Computed values

1. Pt4SO3 (#121): AM05 (remark: doubtful: it includes the strain energy of another functional's geometry) ΔE_f -0.3 eV/atom
2. CuLaC2 (#38): hybrid DFT (HSE06) DOS within ~0.2 eV of E_F 0.188 states/eV per atom, mean Fermi velocity ⟨v_F⟩ 5.564 10⁵ m/s